1. glassy InGaZnO4, O atom (bonded to 2 In and 2 Zn; 3.95 Å from the defect) at interstitial H (charge -1; as a hydroxyl; nearest metals Zn at 2.3 Å, Ga at 2.3 Å, In at 2.6 Å, Ga at 2.7 Å and Ga at 3.2 Å): HSE06 on r2SCAN geometries (remark: such values missed their lab check; a learned potential made the glass; it may ionize in a larger cell; metals trap two of the electrons, and in HSE06 such forms are almost never as stable as charge +1; includes a lasting rearrangement of the glass; the sign means little, as η is near 1) ¹⁷O NMR quadrupolar coupling parameter C_Q 2.05 MHz